First-principles data

(110) orthorhombic ordered InSe₀.₅S₀.₅ surface [Pmn2₁], film thickness 3.8 Å by HSE06 -> γ_surf 0.24 J m-2